Calculated properties

formula	space group	case	method	remark	result
amorphous SiO2 of low density	-	reaction Si-O + HCl → Si-Cl + H-O of one molecule with one Si-O bond, at one 1.63 Å bond picked as typical, with the attacked Si bonded to 4 O, and the leaving O to 2 Si at an angle of 127° to the bond	r²SCAN on r²SCAN+rVV10 geometries	barely checked against measurements; the glass is a bond-switching model; probably about 0.2 eV too low, to judge by coupled cluster on molecules	transition-state energy (relative to the free gas and the empty glass) 1.88 eV; activation barrier (from the molecule's lowest state beside the bond) 2.06 eV
fluorinated (0001)-oriented alpha-phase Al₂O₃, fluorine areal density 10.2×10¹⁴ cm⁻²	-	ligand transfer F* + TiCl4 → Cl* + TiFCl3, which hands Cl to a top Al atom (originally bonded to 2 O and 2 F; already with 1 Cl in place of as many F), 1.37 nm² cell	r²SCAN+rVV10	the starting surface has a lower form	length of the new Cl-Al bond in the product 2.23 Å
Ga-substituted polar orthorhombic Hf₀.₇₅Zr₀.₂₅O₂ with Ga on 6.25% of cation sites and 1.56% of the O sites vacant to compensate it	-	stress-free, one quasi-random Hf23Zr7Ga2O63 cell, uniform polarization reversal with oxygen crossing the cation planes, through Pbcm	r2SCAN	not checked against measurements	switching barrier 159.5 meV per formula unit; energy of the reversed state relative to the start, with the dopants left in place 5.3 meV per formula unit; spontaneous polarization (half the charge switched along c) 72.4 μC/cm²
gaseous BCl(OtBu)	-	name: (tert-butoxo)chloroboron	binary-encounter-Bethe (BEB) theory on G0W0 levels//ωB97X-D3(BJ)	not checked against measurements	total electron-impact ionization cross section at 70 eV 18.0 Å²; total electron-impact ionization cross section at 100 eV 17.5 Å²; total electron-impact ionization cross section at 200 eV 13.9 Å²; total electron-impact ionization cross section at 500 eV 8.17 Å²; total electron-impact ionization cross section at 1000 eV 4.95 Å²
amorphous In-Ga-Zn-O (In:Ga:Zn = 1:3:6)	-	O atom (bonded to 1 Ga and 3 Zn at 1.90 to 2.09 Å), defect-free, quenched sample 5	r2SCAN	such values missed their lab check; a learned potential made the glass; the sign means little, as η is near 1	quadrupole coupling C_Q of ¹⁷O 2.61 MHz; field-gradient asymmetry η 0.99
tetragonal (P42/nmc) ZrO₂:Y,Cl with Y at a cation-site fraction of 3.12% and Cl at an anion-site fraction of 1.56%	-	stress-free, one quasi-random Zr31YO63Cl cell	r²SCAN+rVV10	the tetragonal cell is distorted, and is tetragonal only on average; the cell is held, and may deform if free	effective polar phonon frequency 203 cm-1
amorphous InGaZnO₄ slab, bare before 3.4 HCl per nm² were added	-	recoil ejection of Cl from the surface, kick along the outward normal to the Cl atom, which has 1 Cl-In bond to the surface and lies 0.01 Å below the highest atom, 1.16 nm² cell at 0 K	r²SCAN+rVV10 on r²SCAN geometries	not checked against measurements; a learned potential made the glass	frozen-atom removal energy (to take neutral Cl far away with every atom frozen) 4.15 eV
MgO	Fm-3m	Li on Mg's site next to N on O's site, charge +1, spin 1/2, about C1 symmetry, nucleus: O with 6 Mg at 2.09 to 2.16 Å, 2.77 Å from the atom with the most spin	PBEsol on HSE06 geometries	this charge is never the stable one	isotropic ¹⁷O hyperfine coupling a -1.14 MHz; axial ¹⁷O hyperfine coupling b (A∥ = a + 2b) -4.35 MHz; net spin on the atom (in its Voronoi cell) 0.026 electrons
indium gallium oxide (amorphous, 1 In per 5 Ga)	-	Ga atom (bonded to 5 O; 3.71 Å from the defect) at an O vacancy holding one H (charge -1; as H on metal; the missing O was bonded to 3 Ga; nearest metals Ga at 2.0 Å, Ga at 2.2 Å, Ga at 2.2 Å, Ga at 3.4 Å and In at 3.5 Å)	HSE06 on r²SCAN geometries	such values missed their lab check; a learned potential made the glass; it may ionize in a larger cell; metals trap two of the electrons, and in HSE06 such forms are almost never as stable as charge +1	quadrupole coupling C_Q of ⁷¹Ga 11.7 MHz
fluorinated monoclinic HfO₂(-111) surface at a F coverage of 18.3 nm⁻²	-	ligand transfer F* + SiH4 → H* + SiH3F, which hands H to a top Hf atom (originally bonded to 5 F and 3 O), 1.31 nm² cell	transition-state theory on ωB97M-V//r²SCAN+rVV10	r2SCAN+rVV10 missed its lab check on barriers; the products lie above the transition state; the starting site has a lower form; the surface is metastable, as it has a lower form	log10 of the rate of crossing the barrier in s⁻¹ (from the gas at 1 Torr, per free site, 150 °C) -8.9; log10 of the rate of crossing the barrier in s⁻¹ (from the gas at 1 Torr, per free site, 250 °C) -6.8; log10 of the rate of crossing the barrier in s⁻¹ (from the gas at 1 Torr, per free site, 350 °C) -5.3; log10 of the rate constant of crossing the barrier in s⁻¹ (from the adsorbed state, 150 °C) -2.6; log10 of the rate constant of crossing the barrier in s⁻¹ (from the adsorbed state, 250 °C) 0.0; log10 of the rate constant of crossing the barrier in s⁻¹ (from the adsorbed state, 350 °C) 1.7
clean Si(001)-2×1, strained by +1.5% in its plane	-	neutral Al atom on Si's site, 2.44 nm² cell	RPBE//r²SCAN+rVV10	r2SCAN+rVV10 missed its lab check; a bare dimer is flat rather than buckled in some state; includes a rearrangement of the surface; may include the trapping of the dopant's carrier; on this stretched face a flat dimer may be lower	segregation energy from the ninth atomic layer to the fourth atomic layer (under a dimer row) (negative if favourable) -0.10 eV
4H-SiC	P63mc	interstitial Pt, 4H polytype, charge -1, spin 1/2, about C1 symmetry	r²SCAN on HSE06 geometries	-	net spin on all the C atoms 0.39 electrons; net spin on all the Pt atoms 0.00 electrons; net spin on all the Si atoms 0.61 electrons
Ta (elemental tantalum)	Im-3m	Re on Ta's site at the 1/2⟨111⟩ 71° mixed dislocation, Burgers vector 1/2⟨111⟩, line along ⟨111⟩, glide plane (110), one defect per 8.5 Å of line	r²SCAN on PBEsol geometries	this method missed its lab check	binding energy to the dislocation (positive if they attract) 0.10 eV
zinc-blende gallium monoarsenide	F-43m	complex of an As antisite on the Ga site and H in an interstitial position, charge -1, C3v symmetry, atom: the defect's H, with 1 As as neighbours	r2SCAN	-	on-site force constant (stiffest axis, with all other atoms held) 12.8 eV/Å²; on-site force constant (middle axis, with all other atoms held) 2.28 eV/Å²; on-site force constant (softest axis, with all other atoms held) 2.27 eV/Å²; harmonic zero-point energy with H less that with D 62 meV
cubic ZnS (F-43m) doped with In on 1.56% of the Zn sites (4.0×10²⁰ cm⁻³)	-	periodic array of neutral dopants, at the undoped r2SCAN lattice, no spin-orbit coupling	TASK on r²SCAN geometries	not checked against measurements	dopant scattering potential for electrons (rms matrix element times cell volume, between states 0.51 Å⁻¹ apart and 0.81 eV from the band edge) 72 eV Å³
Rh(hfac)(CO)2 adsorbed on Rh(211) precovered with 5.6 NH per nm²	-	1.78 nm² cell, hfac: hexafluoroacetylacetonate	optB88-vdW//rev-vdW-DF2	the same calculation in rev-vdW-DF2 missed its lab check on clean surfaces	adsorption energy (negative if bound) -2.64 eV